First-principles data

We ran r²SCAN with independent particles and HSE06's gap, at 265 nm on wolframite-type scandium tantalate (gap: HSE06, wavelength: 265, thickness: 500) and found that its n at 265 nm (for ħω < direct E_g) is 2.38 and its double refraction at 265 nm (if that is longer than the direct-gap wavelength) is 0.135.